DFT results

When one excess Mg atom in hydrogenated a-SiN at 20 at.% H (E_F = (E_VBM + E_CBM)/2) is calculated with HSE06 on r²SCAN geometries (remark: not checked against measurements; the glass is a bond-switching model; no lower charge was tried; the guest binds to a flaw of the glass in some cells), the thermodynamically stable charge state is 0.00 e. When an extra Cu atom in hydrogenated amorphous silicon, with 10% H (Fermi level at mid-gap) is calculated with r²SCAN+rVV10 on r²SCAN geometries (remark: not checked against measurements; a learned potential made the glass), the thermodynamically stable charge state is 1 e. When C on In's site at the P core of the 30° Shockley partial in InP (space group F-43m) (Burgers vector 1/6⟨112⟩, line along ⟨110⟩, glide plane (111), core structure: glide set, with its core atoms paired along the line, one defect per 16.7 Å of line) is calculated with HSE06 on r²SCAN geometries (remark: not checked against measurements), the lowest-formation-energy charge state in the dislocation core, E_F at midgap is 0.00 e, the ground-state charge of the defect in bulk material away from the dislocation, E_F at the middle of the band gap is 1 e, the charge transition level ε(0/-1) at the dislocation core, relative to the bulk VBM is 0.93 eV, the (+1/0) transition level above the bulk valence band maximum for the defect in bulk material is 1.07 eV and the (0/-1) transition level above the bulk valence band maximum for the defect in bulk material is 1.28 eV. When an extra Tl atom in amorphous Si3N4 (Fermi level at mid-gap) is calculated with r2SCAN (remark: not checked against measurements; a learned potential made the glass; the guest binds to a flaw of the glass in some cells), the thermodynamically stable charge state is 1 e. When an extra Ca atom in hydrogenated amorphous silicon nitride (SiN:H) with 20% H (Fermi level at mid-gap) is calculated with DD-PBE0 on r²SCAN geometries (remark: not checked against measurements; the glass is a bond-switching model; no lower charge was tried; the guest binds to a flaw of the glass in some cells), the thermodynamically stable charge state is 0.00 e. We ran HSE06 on r²SCAN geometries on Cu_Ga at the Ga core of the 30° Shockley partial dislocation in GaAs (space group F-43m) (Burgers vector 1/6⟨112⟩, line along ⟨110⟩, glide plane (111), core structure: glide set, with its core atoms paired along the line, one defect per 16.0 Å of line) (remark: not checked against measurements) and found that its lowest-formation-energy charge state in the dislocation core, E_F at midgap is 0.00 e, its ground-state charge of the defect in bulk material away from the dislocation, E_F at the middle of the band gap is -2 e, its charge transition level ε(0/-2) at the dislocation core, relative to the bulk VBM is 1.15 eV, its (0/-1) transition level above the bulk valence band maximum for the defect in bulk material is 0.12 eV and its (-1/-2) transition level above the bulk valence band maximum for the defect in bulk material is 0.49 eV. When Sc interstitial in a-InGaZnO4 (E_F = (E_VBM + E_CBM)/2) is calculated with r2SCAN (remark: not checked against measurements; a learned potential made the glass), the thermodynamically stable charge state is 3 e. We ran r²SCAN+rVV10 on r²SCAN geometries on K interstitial in a-InGaZnO4 (E_F = (E_VBM + E_CBM)/2) (remark: not checked against measurements; a learned potential made the glass) and found that its thermodynamically stable charge state is 1 e.